{"formula": "MgZr₂N₂Cl₄", "sg": "No. 164", "xc": "HSE06", "computed electronic band gap [eV]": 2.84}
{"formula": "Rb2LiDyCl6", "sg": "I4/m", "xc": "r2SCAN+rVV10", "density [g/cm^3]": 3.43, "energy relative to competing phases [meV/atom]": -12}